Bi2Sn2RbCs [P3m1] was studied in r²SCAN+SOC, where its valence spin splitting equals 160 meV, its conduction spin splitting equals 15 meV and its conduction spin splitting coefficient α equals 0.18 eV Å.
RbLiMn2Cl6 [C2/c] was studied in r²SCAN+U+rVV10, where its formation energy equals -1.77 eV/atom.